Simulation summary

formula, symmetry, case, theory, remark, energy of formation [eV/atom], experiment
CaPt6B2, No. 191, -, PET-OMat-S (machine-learned potential), -, -0.57, -
ordered Sn0.125Si0.875C, No. 42, -, PET-OMat-S (machine-learned potential), -, -0.10, -
Bi3GaO6, No. 14, -, SevenNet-l3i5 (machine-learned potential), -, -1.30, -
Ra2AsI, R-3m, -, HSE06, -, -1.57, -
TaIr5, Cmmm, -, HSE06, doubtful: it includes the strain energy of another functional's geometry, -0.53, -
HfTeSCl2, No. 8, -, LDA, doubtful: it includes the strain energy of another functional's geometry, -1.40, -
Ca4GeTeSe4, No. 87, -, vdW-DF3-opt2, doubtful: it includes the strain energy of another functional's geometry, -1.64, -
Ca2CdSb2, No. 36, -, HSE06, -, -0.91, -
Sr2AlInBi4, No. 51, -, PBEsol, -, -0.41, -
Cu4GaTe5, R3m, -, HSE06, doubtful: it includes the strain energy of another functional's geometry, -0.15, -
Mn3Fe4, No. 42, -, PBEsol, -, 0.06, -
Co4Al3SiGe4, No. 121, -, PET-OMat-S (machine-learned potential), -, -0.26, -
breyite (CaSiO3), -, -, TM, -, -3.11, "formation enthalpy = -1630 kJ/mol (wollastonite, 298 K, derived from reaction equilibria, phase equilibrium experiments)"
MgMn2Cl6, C2/m, "sheet, 1 layer", LDA, not the ground state; doubtful: it includes the strain energy of another functional's geometry, -1.46, -
Al2GeSe, No. 122, -, LDA, doubtful: it includes the strain energy of another functional's geometry, -0.34, -
Sc2Pd2Ga, No. 71, -, PBEsol, -, -0.84, -
Pb10Mg2Te5Se6S, No. 107, -, r2SCAN, -, -0.65, -
HfTi3N, No. 38, -, PET-OMAD-S (machine-learned potential), -, -0.80, -
Al2Ga2TeSeS2, No. 8, -, rev-vdW-DF2, -, -0.66, -
InGa2Al3P6, No. 146, -, PET-OMAD-S+D3(BJ) (machine-learned potential), -, -0.40, -
pyrite IrS2, -, -, r2SCAN, -, -0.42, IrS2 (Pnma): formation enthalpy = -138 kJ/mol
GeSeTe, C2/m, "sheet, 1 layer", r2SCAN+D3(BJ), -, -0.03, -
LuSc2CuO6, P-1, -, r2SCAN, -, -3.03, -
Be2Zn3Se5, No. 160, -, PBEsol, -, -0.68, -